{"formula": "short-circuited Au(001)/PbZr0.5Ti0.5O3(001)/Au(001) capacitor with a tetragonal P4mm film", "case": "16 cation planes thick, ending in (Zr,Ti)O2 below and PbO above, ordered alloy, fcc Au strained to fit the film, abrupt single-domain model, polarized toward the top interface, at the interface that the polarization points toward", "xc": "r²SCAN+rVV10", "remark": "not checked against measurements", "areal density of contacts from the film's Pb to the electrode's Au [per nm²]": 6.3, "shortest length of contacts from the film's Pb to the electrode's Au [Å]": 2.77, "mean length of contacts from the film's Pb to the electrode's Au [Å]": 2.77}